Simulation summary

formula, case, method, remark, result
α-cristobalite SiO₂(101) surface with 4.9 single silanols/nm², "etch step (*O)SiF(CH3)2 + HF(g) → *OH + SiF2(CH3)2(g) (HF breaking the last Si-O back bond), 1.63 nm² cell", transition-state theory on HSE06-D3(BJ)//r2SCAN+rVV10 with a ωB97M-V cluster correction, r2SCAN+rVV10 missed its lab check on barriers, decadic logarithm of the barrier-crossing frequency per vacant site in s⁻¹ from the gas at 1 Torr and 25 °C -8.3; decadic logarithm of the barrier-crossing frequency per vacant site in s⁻¹ from the gas at 1 Torr and 250 °C -3.6; decadic logarithm of the barrier-crossing frequency per vacant site in s⁻¹ from the gas at 1 Torr and 600 °C -1.0; log10 of the rate constant in s⁻¹ for passage from the adsorbed state through the TS at 25 °C -7.8; log10 of the rate constant in s⁻¹ for passage from the adsorbed state through the TS at 250 °C 1.2; log10 of the rate constant in s⁻¹ for passage from the adsorbed state through the TS at 600 °C 6.0
elementary step Hf(HF)NF₃* → HfNF₃* + HF* on HfN(100) with mixed Hf/N termination, -, rev-vdW-DF2, this method missed its lab check; freeing the products takes more than this barrier; a reactant or product has no intact minimum, reaction barrier measured from the adsorbed reactant 0.45 eV